Computed values

crystal	space group	system	theory	remark	result
orthorhombic CuGeO3	#51	Sb dopant on a Ge site, dopant: Sb, 25%	r2SCAN+D3(BJ)	not the ground state	lattice constant b 3.012 Å; lattice constant c 4.949 Å; mean distance from the doped site to its 4 nearest neighbours 1.917 Å
CaCu2O3	Pmmn	Sc substituting for Cu, 25% Sc	DFT-r2SCAN	doubtful	lattice constant b 10.47 Å